DFT results

At the r2SCAN+rVV10 level, SnPtS₃Te (P3m1, No. 156) shows a volume of 23 Å³ per atom.
According to DFT-PBEsol, cesium rubidium gadolinium telluride (CsRb₃Gd₄Te₈) (R3̄m, No. 166) has a volume of 37 Å³ per atom.